When P<sub>2</sub>SSe<sub>2</sub> in Immm, no. 71 is calculated with HSE06 hybrid DFT, the computed bandgap is 0.00 eV.